{"formula": "gas-phase dissociative electron attachment e⁻ + SbMe2(tBu) → SbMe(tBu) + CH3⁻", "xc": "B2GP-PLYP-D3(BJ)//ωB97X-D3(BJ)", "remark": "not checked against measurements", "thermochemical threshold energy at 0 K [eV]": 2.51}
{"formula": "perovskite BaZrO3 with 1 Ge for Zr in 8 formula units", "case": "stress-free, space group C2/m, pseudocubic axes a ≤ b ≤ c, single domain at 0 K and fixed strain", "xc": "DFT (LDA)", "remark": "the same calculation in r2SCAN+rVV10 missed its lab check; its symmetry isn't settled", "lowest principal static permittivity": 43.0, "middle principal static permittivity": 46.9, "highest principal static permittivity": 47.6}
{"formula": "RhF₆ on MnP-type RhSi(011) (axes b < a < c), Si termination, precovered with 7.6 Cl per nm²", "case": "1.58 nm² of surface per periodic cell", "xc": "rev-vdW-DF2", "remark": "the layer rearranges into a higher form than its reference, and a lower one may exist; an adsorbed state may be short-lived; it may split as it lands", "net Bader charge on the adsorbate [e]": -1.97, "work function change on adsorption [eV]": 0.91, "highest harmonic wavenumber of the adsorbate [cm-1]": 627}
{"formula": "tetragonal PbTiO₃", "sg": "P4mm, #99", "case": "substitutional Er impurity at the Ti site (Er_Ti), atoms exchanged with reservoirs of the pure elements", "xc": "DFT-HSE06", "remark": "a hybrid suits this metal reservoir poorly; the guest's 4f shell is frozen; not checked against measurements", "formation energy with Fermi level in mid gap [eV]": 0.53, "most stable charge with Fermi level in mid gap [e]": -1, "formation energy with Fermi level at valence band top (charge -1) [eV]": 2.09}
{"formula": "amorphous SnO2", "case": "reaction Sn-O + H2 → Sn-H + H-O of one molecule with one Sn-O bond, at one 2.05 Å bond picked for a low transition state, with the attacked Sn bonded to 5 O, and the leaving O to 3 Sn at angles of 102° and 131° to the bond, in the product", "xc": "r2SCAN+rVV10", "remark": "a learned potential made the glass; other bonds change too; reducing the cations instead may be far more favourable; the attacked bond doesn't fully break", "Bader charge of the attacked Sn [e]": 2.35, "Bader charge of the leaving O [e]": -1.31, "Bader charge of the molecule's attacking H [e]": -0.32, "Bader charge of the transferred H [e]": 0.64}
{"formula": "rhombohedral LaAlO3", "sg": "R-3c", "case": "Si on Al's site next to interstitial H, in its lowest form at each charge", "xc": "DFT-r2SCAN", "remark": "rough, as the host's stress is far from linear; not checked against measurements", "relaxation volume (charge 0) [Å³]": 3.4, "slope of the formation energy with tensile biaxial strain in the (001) plane (charge 0) [meV/%]": -105, "slope of the formation energy with tensile strain under uniaxial stress along [100] (charge 0, minimum over orientations) [meV/%]": -216, "slope of the formation energy with tensile strain under uniaxial stress along [100] (charge 0, maximum over orientations) [meV/%]": 99}
{"formula": "amorphous In-Ga mixed oxide with a molar In-to-Ga ratio of 1:5", "case": "O atom (bonded to 3 Ga; 2.44 Å from the defect) at an O vacancy holding two H (charge +2; as one H on metal and a hydroxyl; the missing O was bonded to 3 Ga; nearest metals Ga at 1.9 Å, Ga at 1.9 Å, Ga at 3.1 Å, Ga at 3.8 Å and Ga at 3.9 Å)", "xc": "DFT-r2SCAN", "remark": "such values missed their lab check; a learned potential made the glass", "quadrupole coupling C_Q of ¹⁷O [MHz]": 5.56, "field-gradient asymmetry η": 0.52}
{"formula": "gas-phase silylation Ti(N(CH3)2)2Cl2 + Si2H6 → Ti(N(CH3)2)(SiH3)Cl2 + SiH3N(CH3)2", "xc": "transition-state theory with Eckart tunneling on ωB97M-V//ωB97X-D3(BJ)", "remark": "not checked against measurements", "log10 of the rate constant in cm³ molecule⁻¹ s⁻¹ (100 °C, high-pressure limit)": -31.7, "log10 of the rate constant in cm³ molecule⁻¹ s⁻¹ (200 °C, high-pressure limit)": -28.5, "log10 of the rate constant in cm³ molecule⁻¹ s⁻¹ (300 °C, high-pressure limit)": -26.3, "log10 of the rate constant in cm³ molecule⁻¹ s⁻¹ (400 °C, high-pressure limit)": -24.8}
{"formula": "SiO2 on 4H-SiC(1-100)", "case": "C atom (bonded to 4 Si at 1.82 to 2.00 Å; 2.0 Å from the defect's centre; 0.3 Å into the 4H-SiC from the interface) at a Si dangling bond (backed by three C) (charge -1; at the interface) in a stack", "xc": "HSE06 ΔSCF", "remark": "atoms' shifts narrowly missed their lab check; one small model of the interface", "core-level C 1s binding-energy shift (relative to the same atom without the defect) [eV]": -1.04}
{"formula": "reaction Co(tmeda)(CH₃)Cl* + H* → Co(tmeda)Cl* + CH₄* on Co(0001)", "case": "tmeda: tetramethylethylenediamine", "xc": "rev-vdW-DF2", "remark": "this method missed its lab check; the barrier may be far too high, as the path may not begin at the reactant's lowest pose; only an estimate, as no saddle converged; further bonds break past the saddle", "activation barrier from the separately adsorbed reactants [eV]": 1.50}
{"formula": "amorphous In-Ga-Zn oxide (In:Ga:Zn = 2:3:1)", "case": "Ga atom (neighbours O at 1.87, 1.96, 1.97, 1.98 and 2.05 Å; nearest metal In at 3.04 Å; 3.98 Å from the defect) at an O vacancy (charge +2; the missing O was bonded to 4 In; nearest metals In at 2.0 Å, In at 2.3 Å, In at 2.3 Å, In at 2.4 Å and Ga at 3.8 Å)", "xc": "DFT-r2SCAN", "remark": "such values missed their lab check; a learned potential made the glass; includes a lasting rearrangement of the glass", "quadrupole coupling C_Q of ⁷¹Ga [MHz]": 14.0, "field-gradient asymmetry η": 0.34}
{"formula": "H-terminated Si(001)-(2×1)", "case": "neutral In atom on Si's site, calculated in a cell of 2.36 square nanometers", "xc": "HSE06-D3(BJ)//r2SCAN+rVV10", "remark": "r2SCAN+rVV10 missed its lab check; its electronic state is in doubt", "segregation energy from the ninth atomic layer to the top atomic layer (negative if favourable) [eV]": -0.24, "segregation energy from the ninth atomic layer to the second atomic layer (negative if favourable) [eV]": -0.20, "segregation energy from the ninth atomic layer to the third atomic layer (between the dimer rows) (negative if favourable) [eV]": -0.36, "segregation energy from the ninth atomic layer to the third atomic layer (under a dimer row) (negative if favourable) [eV]": 0.23, "segregation energy from the ninth atomic layer to the fourth atomic layer (between the dimer rows) (negative if favourable) [eV]": -0.16, "segregation energy from the ninth atomic layer to the fourth atomic layer (under a dimer row) (negative if favourable) [eV]": 0.25}
{"formula": "amorphous In-Ga-Zn-O (In:Ga:Zn = 3:1:1)", "case": "O atom (bonded to 2 In and 1 Ga; 3.14 Å from the defect) at an O vacancy (charge 0; the missing O was bonded to 3 In; nearest metals In at 1.7 Å, In at 1.9 Å, In at 2.0 Å, In at 3.6 Å and Zn at 3.7 Å)", "xc": "DFT-r2SCAN", "remark": "not checked against measurements; a learned potential made the glass; with the core hole its sign may differ", "initial-state O 1s binding-energy shift (relative to its element's mean in the defect-free film) [eV]": -0.05, "initial-state O 1s binding-energy shift (relative to the same atom without the defect) [eV]": -0.01}
{"formula": "adsorbate-free Mo(110)", "case": "band of the twist of CH2 bonded to C and S (mixed with the rock of CH3 bonded to C; one mode per cell) at the reacting site after the step EtSH → SEt* + H* (EtSH dissociates at a bond to H), cell covering 1.1 square nanometres", "xc": "r2SCAN+rVV10", "remark": "not checked against measurements; the product may have lower forms", "infrared intensity (per cell, field normal to the surface) [km/mol]": 0.3}
{"formula": "Ga3AlP4", "sg": "P-43m", "case": "interstitial Zn, an ordered alloy", "xc": "DD-RSH-CAM", "remark": "a further charge may be stable; a lower state may be missing; this method missed its lab check", "highest stable charge [e]": 2}
{"formula": "the aqueous cleavage of the Ge-O bond of GeF3-OSi(OH)3 (a cluster model of a silicate of Ge) by HF", "case": "3 further explicit waters, etchant at 1 mol/L, associative path", "xc": "r2SCAN-D4/SMD//B3LYP-D4", "remark": "this method missed its lab check", "Gibbs energy of the reactant complex relative to the separated reactants (25 °C) [kJ/mol]": 12.7, "Gibbs energy of the first intermediate relative to the separated reactants (adduct, 25 °C) [kJ/mol]": -17.3, "Gibbs energy of the second transition state relative to the separated reactants (Ge-F forms and H transfer, 25 °C) [kJ/mol]": -13.5, "Gibbs energy of the second intermediate relative to the separated reactants (adduct, 25 °C) [kJ/mol]": -57.2, "Gibbs energy of the third intermediate relative to the separated reactants (adduct, 25 °C) [kJ/mol]": -65.8, "Gibbs energy of the fourth transition state relative to the separated reactants (Ge-O breaks and H transfer, 25 °C) [kJ/mol]": -21.7}
{"formula": "oxygen vacancy with incorporated hydrogen near the interface between amorphous SiO₂ and the amorphous InGaZnO₄ beneath it", "case": "a-SiO₂ side of interface 2, d = 5.6 Å", "xc": "DFT-HSE06", "remark": "one site in one model; the passivant doesn't stay bonded at the defect; not checked against measurements", "binding energy (positive if bound) relative to interstitial H 4.1 Å into the amorphous SiO2 (Fermi level at the VBM of amorphous InGaZnO4) [eV]": -0.89, "binding energy (positive if bound) relative to interstitial H 4.1 Å into the amorphous SiO2 (Fermi level at mid-gap of amorphous InGaZnO4) [eV]": -0.89}
{"formula": "amorphous Ga-Zn mixed oxide with a molar Ga-to-Zn ratio of 1:5", "case": "O atom (bonded to 4 Zn at 1.93 to 2.12 Å), defect-free quenched configuration #5", "xc": "HSE06 on r2SCAN geometries", "remark": "such values missed their lab check; a learned potential made the glass", "quadrupole coupling C_Q of ¹⁷O [MHz]": 2.13}
{"formula": "reaction Ru(EtCp)(dmpd)* + O* → Ru(CH3C(CH2)CHC(CH2)CH2)(EtCp)* + OH* on Ru(10-15) precovered with 5.9 O per nm²", "case": "1.69 nm² cell, dmpd: 2,4-dimethylpentadienyl", "xc": "r2SCAN+rVV10//rev-vdW-DF2", "remark": "the same calculation in rev-vdW-DF2 missed its lab check on clean surfaces' barriers; the layer rearranges into a higher form than its reference, and a lower one may exist; the barrier may be far too high, as the path may not begin at the reactant's lowest pose; the search may have missed a lower arrangement of the layer", "activation barrier from the separately adsorbed reactants [eV]": 2.29}
{"formula": "I migration from CuI* onto adsorbed Al(CH₃CH(CH₂)CH₃)3, leaving Al(CH₃CH(CH₂)CH₃)3I* and Cu*, at the Al/Cu-terminated η2-CuAl(001) surface with axes b < c < a", "xc": "harmonic transition-state theory on rev-vdW-DF2", "remark": "this method missed its lab check on barriers; only an estimate, as no saddle converged", "log10 of the backward rate constant in s⁻¹ (300 °C, per site at unit coverages)": 12.2}
{"formula": "one titanium atom incorporated on the zirconium sublattice of ZrSi₂ at 4.6 Å below the silicon-terminated (021) face", "case": "axes labelled so that c < a < b", "xc": "BEEF-vdW on rescaled rev-vdW-DF2 geometries", "remark": "the same calculation in rev-vdW-DF2 missed its lab check on pure metals", "substitution energy (Ti taken from solid Ti, Zr returned to solid Zr) [eV]": 0.53}
{"formula": "α-cristobalite SiO2(101) with 4.9 single silanols per nm²", "case": "reaction O-AlMe(OiPr)* + OH → O-Al(OiPr)(CH2)* + H2O (hydrogen abstraction by a radical; following O-H* + AlMe2(OiPr) → O-AlMe(OiPr)* + CH4; the grafted Al is bonded to one O and one OH of the surface), 1.63 nm² cell", "xc": "RPBE//r2SCAN+rVV10", "remark": "not checked against measurements; no saddle was found", "overall barrier (largest rise from any state to a later one, desorption included) [eV]": 0.47}
{"formula": "antipolar Pbca phase of ZrO₂ with Al substituted on 12.5% of the cation sites and 3.12% of the O sites vacant for charge compensation", "case": "lattice-matched to the polar phase's (001) plane under -2% biaxial strain, own minimum-energy orientation, cation disorder from a single Zr₂₈Al₄O₆₂ SQS", "xc": "r2SCAN+rVV10", "mean Bader charge of Al [e]": 2.59, "mean Bader charge of Zr [e]": 2.68, "mean Bader charge of O [e]": -1.38}
{"formula": "amorphous In-Zn oxide (In:Zn = 1:2)", "case": "O atom (bonded to 4 Zn; 2.00 Å from the defect) at interstitial H (charge -1; as a hydroxyl; nearest metals Zn at 2.2 Å, In at 2.5 Å, Zn at 2.5 Å, Zn at 2.6 Å and Zn at 2.7 Å)", "xc": "DFT-r2SCAN", "remark": "such values missed their lab check; a learned potential made the glass; it may ionize in a larger cell; metals trap two of the electrons, and in HSE06 such forms are almost never as stable as charge +1; includes a lasting rearrangement of the glass", "quadrupole coupling C_Q of ¹⁷O [MHz]": -3.07, "field-gradient asymmetry η": 0.61}
{"formula": "hydroxyl-terminated alpha-Al₂O₃(0001) with 5.1 terminal and 5.1 bridging OH groups per square nanometer", "case": "C atom (in C9H17N2Zr; bonded to 3 H and N; one of 4 alike) of the adsorbed product of the step O-H* + ZrCp(NMe2)3 → O-Zr(C5H5)(NMe2)2* + HNMe2, surface coverage 0.73 nm⁻²", "xc": "HSE06 ΔSCF on r2SCAN+rVV10 geometries", "remark": "not checked against measurements; the product may have lower forms", "core-level C 1s binding-energy shift (relative to C bonded to 3 H and N in gaseous ZrCp(NMe2)3) [eV]": 0.90}
{"formula": "Hf-O bond breaking by HF₂⁻(aq) in HfO₂ modeled as a Hf(OH)₃-OHf(OH)₃ cluster", "case": "microsolvated by 4 additional H2O, etchant at 1 M, associative route (new group binds the metal first), not the lowest identified", "xc": "ωB97M-V/C-PCM//B3LYP-D4", "remark": "this method missed its lab check; the metal has fewer neighbors than in many solids, so may react far more easily than its film; the metal may hold too few waters; ωB97M-V's barriers on metals are below measured ones; forms with a further bridge, which can be much lower, were left out", "Gibbs energy barrier at 25 °C (largest rise from the reactants or any minimum reached first) [kJ/mol]": 49.4}
{"formula": "InP", "sg": "F4̄3m, #216", "case": "ordered alloy with C substituting for 1 of 8 In atoms, neutral In₇CP₈ supercell, space group R3m, uniaxial tension along [111], all other stress components relaxed", "xc": "DFT-PBEsol", "remark": "not checked against measurements; may be of another magnetic state; the cell distorts with no load, and only one orientation of that was followed; earlier instabilities weren't tested", "ideal tensile strength (first peak of the true stress) [GPa]": 9.02, "engineering tensile strain at the peak stress [%]": 17.5, "change in the ideal tensile strength from the pure host's [%]": -28.0}
{"formula": "a-InGaZnO₄ with 6.9 surface OH sites per nm²", "case": "band of the bend of OH bonded to Ga (the lower in wavenumber of 2 such; one mode per cell) at the reacting site before the step O-H* + SiMe3(NMe2) → O-SiMe3* + HNMe2, cell covering 1.2 square nanometres", "xc": "r2SCAN+rVV10", "remark": "such values missed their lab check in r2SCAN+rVV10; one small patch, and a learned potential made the glass", "harmonic wavenumber [cm-1]": 826}
{"formula": "(100) facet of LiF", "case": "ligand transfer F* + SiI4 → I* + SiFI3, which hands I to a top Li atom (originally bonded to 5 F), simulation cell with a 1.18 nm² cross-section parallel to the surface", "xc": "transition-state theory on HSE06-D3(BJ)//r2SCAN+rVV10", "remark": "r2SCAN+rVV10 missed its lab check on barriers; the products lie above the transition state", "log10 of the rate of crossing the barrier in s⁻¹ (from the gas at 1 Torr, per free site, 150 °C)": -0.4, "log10 of the rate of crossing the barrier in s⁻¹ (from the gas at 1 Torr, per free site, 250 °C)": -0.3, "log10 of the rate of crossing the barrier in s⁻¹ (from the gas at 1 Torr, per free site, 350 °C)": -0.2, "log10 of the rate constant of crossing the barrier in s⁻¹ (from the adsorbed state, 150 °C)": 1.2, "log10 of the rate constant of crossing the barrier in s⁻¹ (from the adsorbed state, 250 °C)": 3.3, "log10 of the rate constant of crossing the barrier in s⁻¹ (from the adsorbed state, 350 °C)": 4.8}
{"formula": "Ta2N", "sg": "P-31m", "case": "dissolved Cr, rich limits set by the pure elements or spontaneous vacancies, ignoring other compounds", "xc": "PBEsol on r2SCAN geometries", "remark": "the same calculation in r2SCAN missed its lab check", "equilibrium activation energy of diffusion by Ta vacancies, from its most stable site (Ta-rich) [eV]": 5.57, "equilibrium activation energy of diffusion by Ta vacancies, from its most stable site (N-rich) [eV]": 3.99}
{"formula": "rock-salt MgO with 1 Cd for Mg in 16 formula units", "case": "stress-free, space group Im-3m, pseudocubic axes a ≤ b ≤ c", "xc": "DFT-PBEsol", "remark": "the same calculation in PBEsol on the r2SCAN+rVV10 structure missed its lab check", "optical permittivity along a": 3.34, "optical permittivity along b": 3.34, "optical permittivity along c": 3.34}
{"formula": "unsupported ML h-BN", "case": "one impact of a neutral 25 eV Ar atom, incident along the normal, aimed at a point 0.1 Å from the middle of the widest gap between the top atoms, on a line that passes 1.35 Å from N at the top and 1.38 Å from B at the top, slab at 0 K, depths below the host's highest atom, negative above it", "xc": "r2SCAN molecular dynamics", "remark": "one trajectory, not a mean", "kinetic energy of the slab (at 75.9 fs) [eV]": 13.76, "kinetic energy of the slab (at 100.5 fs) [eV]": 9.08, "kinetic energy of the slab (at 142.5 fs) [eV]": 12.70}